Simulation summary

compound & method & remark & γ$_{GB}$ [J/m2] \\
\hline
the Σ7 (111) twist grain boundary in fcc Au & RPBE & the same calculation in r2SCAN missed its lab check; sensitive to the k-points & 0.137 \\
Σ31 (651)[-111] symmetric tilt grain boundary in CsCl-type NiAl & DFT (PBEsol) & not checked against measurements; a lower structure may exist; may depend on the cell's size & 1.115 \\